Computed values

With r²SCAN+rVV10 shifted to the HSE06 gap, we obtain for BiInS [Pnma] an index of refraction along a at a wavelength of 589 nm of 4.24, a n (E ∥ b, λ = 589 nm) of 3.90 and a refractive index along the c axis at 589 nm of 4.03.
With r²SCAN+rVV10 shifted to the HSE06 gap, we obtain for CH3LaO7S [P4_3, No. 78] an index of refraction at 589 nm for light polarized perpendicular to the c-axis of 1.68 and a refractive index along the c axis at 589 nm of 1.65.
Calculations on Rb2PbP4O12 [I-4, No. 82] with r²SCAN shifted to the HSE06 gap yield an index of refraction at 589 nm for light polarized perpendicular to the c-axis of 1.63 and a refractive index along the c axis at 589 nm of 1.65.
With r²SCAN shifted to the HSE06 gap, we obtain for Re4Si7 [Cm, No. 8] a principal refractive index at 589 nm (20° from a) of 4.18, a n (E ∥ b, λ = 589 nm) of 4.26 and a n(589 nm) at 23° from c of 5.62.
Calculations on C10H12Cl4CoN2 [P-1] with r²SCAN+rVV10 shifted to the HSE06 gap yield a n(589 nm) at 40° from c of 1.59, a n (λ = 589 nm, E at 34° to b) of 1.76 and a principal refractive index at 589 nm (12° from a) of 1.78.
Calculations on Tl5I3Br2 [C2/m, No. 12] with r²SCAN shifted to the HSE06 gap with spin–orbit coupling yield a n(589 nm) at 14° from c of 2.66, a n (E ∥ b, λ = 589 nm) of 2.69 and a principal refractive index at 589 nm (15° from a) of 2.69.
In the lab, BiOF (zavaritskite, P4/nmm) shows a refractive index of 2.213 (at 589 nm, in the basal plane) and a refractive index of 2.213 (at 589 nm). With r²SCAN shifted to the HSE06 gap with spin–orbit coupling, we obtain for BiOF [Pbcm, No. 57] an index of refraction along a at a wavelength of 589 nm of 2.14, a n (E ∥ b, λ = 589 nm) of 2.28 and a refractive index along the c axis at 589 nm of 2.26.
With r²SCAN+rVV10 shifted to the HSE06 gap, we obtain for CuSO4·H2O [P-1] a n (λ = 589 nm, E at 41° to b) of 1.65, a n(589 nm) at 52° from c of 1.71 and a principal refractive index at 589 nm (24° from a) of 1.74.
With r²SCAN+rVV10 shifted to the HSE06 gap, we obtain for Cs2LiNbS4 [P-1, No. 2] a refractive index at 589 nm nearly normal to the ac plane of 2.18, a n(589 nm) at 36° from c of 2.22 and a principal refractive index at 589 nm (39° from a) of 2.25.
With r²SCAN+U shifted to the HSE06 gap, we obtain for WO(PO4) [Fddd, No. 70] an index of refraction along a at a wavelength of 589 nm of 2.04, a n (E ∥ b, λ = 589 nm) of 2.14 and a refractive index along the c axis at 589 nm of 2.07.
With r²SCAN shifted to the HSE06 gap, we obtain for SrCuO2(O2) [P-1, No. 2] a n(589 nm) at 44° from c of 2.15, a refractive index at 589 nm nearly normal to the ac plane of 2.31 and a principal refractive index at 589 nm (42° from a) of 2.85.
With r²SCAN shifted to the HSE06 gap, we obtain for RbSrRuO3 [C2/m, No. 12] a refractive index nearly perpendicular to (100) at a wavelength of 589 nm of 2.24, a n(589 nm) at 10° from c of 2.25 and a n (E ∥ b, λ = 589 nm) of 2.76.
With r²SCAN shifted to the HSE06 gap, we obtain for K3MoH8 [I-42m, No. 121] an index of refraction at 589 nm for light polarized perpendicular to the c-axis of 1.79 and a refractive index along the c axis at 589 nm of 1.78.
With r²SCAN shifted to the HSE06 gap, we obtain for TlSn2(PO4)3 [R-3c, No. 167] an index of refraction at 589 nm for light polarized perpendicular to the c-axis of 1.71 and a refractive index along the c axis at 589 nm of 1.73.
With r²SCAN shifted to the HSE06 gap, we obtain for LiSc(BH4)4 [Ccc2] an index of refraction along a at a wavelength of 589 nm of 1.62, a n (E ∥ b, λ = 589 nm) of 1.64 and a refractive index along the c axis at 589 nm of 1.61.
With r²SCAN+rVV10 shifted to the HSE06 gap, we obtain for CsCdAsS3 [P2_1/c, No. 14] a n(589 nm) for E ⊥ bc of 2.15, a refractive index along the c axis at 589 nm of 2.35 and a n (E ∥ b, λ = 589 nm) of 2.35.